{"formula": "MgGa3O", "sg": "Pm-3m", "xc": "DFT-LDA", "remark": "without LO-TO splitting", "top zone-centre optical mode [1/cm]": 172}